{"compound": "Co1 Ge1 Mo1", "system": "thin film exposing the (001) face, ~14 Å thick, indexed on the ordered crystal's axes", "method": "HISS", "work function [eV]": 4.53}
{"compound": "Cu1 N2 P1", "space_group": "I-42d", "system": "hafnium substitutional on copper (Hf_Cu), 1/10 substitution", "method": "PBEsol", "remark": "doubtful: the moment doesn't fit the electron count, so bands are partly filled on this k-mesh", "net spin moment of the cell [μB]": 2.213, "largest spin moment on one atom [μB]": 0.478}
{"compound": "Fr2 Nb1 Rb1 Te4", "space_group": "I-42m", "method": "HSE06", "calculated widest gap near the Fermi level [eV]": 1.935, "calculated gap between filled and empty levels [eV]": 1.935}
{"compound": "Al3 Ir2 Rh1", "space_group": "P4/mmm", "method": "r2SCAN", "lattice constant a [Å]": 2.987, "lattice constant c [Å]": 8.965}